DFT results

At the vdW-DF-cx level, the Hgᵢ (q = 0) defect in Cd1 Hg2 S2 Se1 in C2, monoclinic (24-atom cell, chemical potentials of the pure elements) (remark: doubtful: it includes the strain energy of another functional's geometry) shows an E_f of 1.63 eV.
According to LDA, the Cd_Zn (q = 0) defect (next to 1 S and 3 Se) in Cd2 S1 Se2 Zn1 in P3m1, trigonal (36-atom cell, chemical potentials of the pure elements) (remark: doubtful: it includes the strain energy of another functional's geometry) has an E_f of 0.09 eV.
According to r²SCAN, the Hᵢ (q = 0) defect in Al6 Cu1 Ni4 Rh1 in Amm2, orthorhombic (24-atom cell, chemical potentials of the pure elements) has an E_f of 0.83 eV.
At the rev-vdW-DF2 level, the Te_Se (q = 0) defect (site 2 of 4) in ordered Hf₀.₅Zr₀.₅SeTe in P3m1, trigonal (48-atom cell, chemical potentials of the pure elements) (remark: doubtful: it includes the strain energy of another functional's geometry) shows an E_f of 0.74 eV.
According to r²SCAN, the Ga_Si (q = 0) defect in Ga2 Si1 Ta5 in Fmmm, orthorhombic (32-atom cell, chemical potentials of the pure elements) has an E_f of 0.89 eV.
At the OFR2 level, a neutral Hg vacancy (site 2 of 3) in Hg3Zn3Se2Te4 in Cm (36-atom cell, from the pure elements) (remark: doubtful: it includes the strain energy of another functional's geometry) shows an E_f of 1.17 eV.
According to HSE, the In_Sn (q = 0) defect in Cu4 In3 Sn1 in Pmm2, orthorhombic (32-atom cell, chemical potentials of the pure elements) (remark: doubtful: it includes the strain energy of another functional's geometry) has an E_f of -0.11 eV.
According to HSE, a neutral Al vacancy in YSc2Al in P4/mmm (32-atom cell, from the pure elements) (remark: doubtful: it includes the strain energy of another functional's geometry) has an E_f of 3.49 eV.